DFT results

Q: What does GGA-PBEsol give for the band of the O-H stretch of OH bonded to Si (one mode per cell) at the reacting site after the step O-HfCl3* + HCOOH → O-HfCl2(O2CH)* + HCl (earlier: HfCl4 binds at O-H and loses Cl as HCl) on SiO2(101) (α-cristobalite, 4.9 single silanols/nm²) (lateral cell size 1.6 nm²) (remark: such values missed their lab check in r2SCAN+rVV10; another conformer than in r2SCAN+rVV10; the product may have lower forms)?
A: The harmonic frequency is 3633 1/cm.

Task: estimate the rev-vdW-DF2 result for the band of the Si-Cl stretch of Cl bonded to Si (one mode per cell) at the reacting site before the step Cl* + H* → HCl(g) (with both atoms from the first of two neighbouring top atoms that aren't dimerised (SiH-Cl and GeH-H); each site atom also has an outer H) on Si (001) (2×1 phase, H-capped elsewhere) (lateral cell size 2.4 nm²).
Answer: harmonic frequency 508 1/cm

Task: estimate the r2SCAN+rVV10 result for the band of the antisymmetric deformation of CH3 bonded to three Ru (6 modes per cell) at the reacting site after the step AlMe2* → AlMe* + Me* (earlier: AlMe3 monomer dissociates at its bond to Me) on pristine Ru(0001) slab (lateral cell size 1.0 nm²) (remark: such values missed their lab check in r2SCAN+rVV10; one Me had left the Al atom beforehand, which the equation doesn't show; the product may have lower forms).
Answer: ω_harm (intensity-weighted mean) 1320 1/cm and harmonic frequency ω of the deuterated analog (D for H) 958 1/cm

Q: What does r2SCAN meta-GGA give for Ca on Hf's site next to S on O's site in monoclinic HfO2 [P21/c] (charge +4, at a 3-fold site of O, C1 symmetry, local vibrational mode: the 2nd highest of 3) (remark: its lab check passed, but had no case like this; the structure may be metastable in r2SCAN)?
A: The harmonic vibrational frequency is 876 1/cm and the harmonic frequency with ³⁴S substituted for the defect's ³²S is 870 1/cm.

Task: estimate the rev-vdW-DF2 result for the band of the rock of NH2 bonded to Si (mixed with the Si-N stretch of NH2 bonded to Si; one mode per cell) at the reacting site after the step N-MoCl4* + NH3 → N-MoCl3(NH2)* + HCl (earlier: MoCl5 binds at N-H and loses Cl as HCl; one surface proton had also moved) on β-Si3N4(0001) surface terminated with 6.0 NH2 and 6.0 NH per nm² (lateral cell size 1.5 nm²) (remark: such values missed their lab check in r2SCAN+rVV10; the product may have lower forms).
Answer: harmonic frequency 867 1/cm

Q: What does GGA-PBEsol give for the band of the Ga-O stretch of OH bonded to Ga (the higher in wavenumber of 2 such; one mode per cell) at the reacting site before the step O-H* + O-ZnEt* → (O)2Zn* + C2H6 (earlier: ZnEt2 binds at O-H and loses Et as C2H6) on amorphous InGaZnO4 slab bearing 6.9 OH per square nanometer of surface (lateral cell size 1.2 nm²) (remark: such values missed their lab check in r2SCAN+rVV10; one small patch, and a learned potential made the glass)?
A: The harmonic frequency is 671 1/cm.

Q: What does GGA-PBEsol give for the band of the in-plane vibration of H bonded to three Rh (the higher in wavenumber of 2 such; one mode per cell) at the reacting site before the step NMe2* + H* → HNMe2 (earlier: HNMe2 dissociates at a bond to H) on pristine Rh(111) slab (lateral cell size 1.0 nm²) (remark: such values missed their lab check in r2SCAN+rVV10)?
A: The harmonic frequency is 871 1/cm.

Q: What does GGA-PBEsol give for the band of the Mo-O stretch of O bonded to two Al and Mo (mixed with the skeletal bend at Al bonded to six O; one mode per cell) at the reacting site after the step MoF6 → MoF5* + F* on bare α-Al2O3(0001) (1.4 nm² cell) (remark: such values missed their lab check in r2SCAN+rVV10; the product may have lower forms)?
A: The harmonic frequency is 782 1/cm.

Q: What does rev-vdW-DF2 give for the band of the Al-N stretch of N bonded to Al and two C (mixed with the symmetric N-C stretch of CH3 bonded to N; one mode per cell) at the reacting site after the step SiMe3(NMe2) → SiMe3* + NMe2* on AlN(10-10), clean surface (lateral cell size 0.9 nm²) (remark: the product may have lower forms)?
A: The harmonic frequency is 614 1/cm.